| Compound | Symmetry | Case | Functional | Remark | Result |
|---|---|---|---|---|---|
| rhombohedral MnRh2In | No. 166 | - | r2SCAN+rVV10 | - | calculated VBM–CBM gap 0.00 eV |
| K5ClI4 | Immm | - | LDA | doubtful: it includes the strain energy of another functional's geometry | ΔH_f -1.81 eV/atom |
| tetragonal Nb3Mn2Fe | No. 123 | - | LDA | - | net magnetic moment μ 0.11 μB per atom |
| orthorhombic Ba5P4 | No. 64 | +1.5% biaxial strain in the (001) plane | vdW-DF2 | - | strain-induced change in total energy 3.220 meV atom⁻¹; mean in-plane stress σ_∥ (positive = tensile) 1.016 GPa |
| tetragonal SrCu2SiS4 | No. 121 | +1.2% biaxial strain in the (001) plane | r2SCAN | without LO-TO splitting | ω_max(Γ) 517 cm^-1 |
| tetragonal MgRh2Al | No. 123 | - | mBEEF | - | calculated VBM–CBM gap 0.00 eV |
| orthorhombic Ta2HfSi6 | No. 21 | - | HSE06 | - | D(E) averaged from about 0.2 eV below to about 0.2 eV above E_F 0.173 states/eV per atom |
| YSc2InN4 | Cmmm | - | HSE06 | - | compression modulus 197 GPa |